We ran r2SCAN+rVV10 on LaAuTe2 (P-421m) and found that its band center ε_5s − E<sub>VBM</sub> of occupied Te states is -10.71 eV, its Te 5p electron count per atom (filled states) is 4.5 and its band center ε_5p − E<sub>VBM</sub> of occupied Te states is -2.29 eV. We ran r2SCAN meta-GGA on AgInCr4S8 (F-43m) and found that its band center ε_3d − E<sub>VBM</sub> of occupied Cr states is -2.04 eV, its S 3p electron count per atom (filled states) is 4.7 and its band center ε_3p − E<sub>VBM</sub> of occupied S states is -3.01 eV. When Ba<sub>4</sub>SiAs<sub>4</sub> (P-43n) is calculated with r2SCAN+rVV10, the band center ε_4p − E<sub>VBM</sub> of occupied As states is -1.31 eV. When GaMn<sub>2</sub>NaSe<sub>4</sub> (Pmn2<sub>1</sub>) is calculated with r2SCAN+rVV10, the band center ε_4p − E<sub>VBM</sub> of occupied Se states is -2.05 eV. We ran r2SCAN meta-GGA on Li<sub>6</sub>AsS<sub>5</sub>I (Cc) and found that its band center ε_5p − E<sub>VBM</sub> of occupied I states is -1.14 eV. When AuCsSiSe<sub>3</sub> (C2/m) is calculated with r2SCAN+rVV10, the band center ε_4p − E<sub>VBM</sub> of occupied Se states is -2.54 eV. We ran r2SCAN+rVV10 on CsSiTe<sub>3</sub> (Cc) and found that its band center ε_5p − E<sub>VBM</sub> of occupied Te states is -2.02 eV. When ULiRb<sub>2</sub>Te<sub>4</sub> (P2/m) is calculated with r2SCAN+rVV10, the band center ε_5s − E<sub>VBM</sub> of occupied Te states is -9.86 eV, the Te 5p electron count per atom (filled states) is 4.6 and the band center ε_5p − E<sub>VBM</sub> of occupied Te states is -1.45 eV. We ran r2SCAN+rVV10 on Sn6Br5Cl7 (Amm2) and found that its band center ε_3p − E<sub>VBM</sub> of occupied Cl states is -3.07 eV. We ran r2SCAN+U+rVV10 on MnMgTl<sub>2</sub>Cl<sub>6</sub> (P2<sub>1</sub>/c) and found that its band center ε_3p − E<sub>VBM</sub> of occupied Cl states is -1.97 eV. When SrLuCuTe3 (Cmcm) is calculated with r2SCAN+rVV10, the band center ε_5s − E<sub>VBM</sub> of occupied Te states is -11.27 eV, the Te 5p electron count per atom (filled states) is 4.9 and the band center ε_5p − E<sub>VBM</sub> of occupied Te states is -2.84 eV. We ran r2SCAN meta-GGA on MnMgBi<sub>2</sub>S<sub>4</sub>Br<sub>2</sub> (C2/m) and found that its band center ε_3p − E<sub>VBM</sub> of occupied S states is -2.88 eV, its Br 4p electron count per atom (filled states) is 5.7 and its band center ε_4p − E<sub>VBM</sub> of occupied Br states is -2.80 eV. We ran r2SCAN+rVV10 on In<sub>3</sub>KI<sub>8</sub> (C2/m) and found that its band center ε_5p − E<sub>VBM</sub> of occupied I states is -1.66 eV. When CrTlS<sub>2</sub> (P2<sub>1</sub>/m) is calculated with r2SCAN meta-GGA, the band center ε_3p − E<sub>VBM</sub> of occupied S states is -2.84 eV. When BiNa<sub>2</sub>KBr<sub>6</sub> (R3) is calculated with r2SCAN+rVV10, the band center ε_4p − E<sub>VBM</sub> of occupied Br states is -1.13 eV. When SnBa<sub>2</sub>S<sub>4</sub> (Ama2) is calculated with r2SCAN+rVV10, the band center ε_3p − E<sub>VBM</sub> of occupied S states is -1.30 eV.